DFT results

formula  space group  theory  bulk modulus [GPa]  experiment
metacinnabar (mercury(II) sulfide)  -  PET-OMAD-S (machine-learned potential)  58  HgS (phase not stated): bulk modulus = 68.6 GPa
TiWC  P3m1  r²SCAN  258  -